When oxygen vacancy in amorphous In–Mg–Zn–O (In:Mg:Zn = 3:1:2) (mean over sites) is calculated with HISS + transition-state theory with r2SCAN prefactors (remark: a learned potential made the glass; not checked against measurements), the log10 vacancy hopping rate [s⁻¹], lowest-E_a jump, charge +2, 100 °C is 2.2, the log10 vacancy hopping rate [s⁻¹], lowest-E_a jump, charge +2, 250 °C is 5.3 and the log10 vacancy hopping rate [s⁻¹], lowest-E_a jump, charge +2, 400 °C is 7.0.
When an O vacancy holding two H in amorphous InGaZnO4 of low density (4.75 g/cm³) (mean over sites) is calculated with HSE06 (relaxed in HSE06) + transition-state theory with r2SCAN prefactors (remark: a learned potential made the glass; not checked against measurements; a larger cell would probably lower r2SCAN's barrier at some sites), the log10 of the lowest-barrier hop rate per second, two H on metals → one H on metal + hydroxyl, charge 0, 100 °C is -4.9, the log10 of the lowest-barrier hop rate per second, two H on metals → one H on metal + hydroxyl, charge 0, 250 °C is 0.3 and the log10 of the lowest-barrier hop rate per second, two H on metals → one H on metal + hydroxyl, charge 0, 400 °C is 3.2.
We ran HSE06 (relaxed in HSE06) + transition-state theory with r2SCAN prefactors on (N2)_i in a-InZnO (In:Zn = 1:1) (mean over sites beside voids) (remark: a learned potential made the glass; not checked against measurements; a lower hop is often missed; one hop doesn't show how mobile it is) and found that its log10 rate of the lowest-barrier N2 diffusion hop, in s⁻¹, charge state 0, T = 100 °C is -8.6, its log10 rate of the lowest-barrier N2 diffusion hop, in s⁻¹, charge state 0, T = 250 °C is -2.4 and its log10 rate of the lowest-barrier N2 diffusion hop, in s⁻¹, charge state 0, T = 400 °C is 1.0.
We ran HISS + transition-state theory with r2SCAN prefactors on O at an interstitial site in amorphous In-Ga-Zn oxide (In:Ga:Zn = 5:1:6 at. ratio) (mean over sites) (remark: a learned potential made the glass; not checked against measurements; it may sooner change its charge at most sites; a lower hop is often missed) and found that its log10(rate/s⁻¹) of O-O bond migration to a new O pair, lowest barrier, q = 0, T = 100 °C is -11.0, its log10(rate/s⁻¹) of O-O bond migration to a new O pair, lowest barrier, q = 0, T = 250 °C is -4.0 and its log10(rate/s⁻¹) of O-O bond migration to a new O pair, lowest barrier, q = 0, T = 400 °C is -0.2.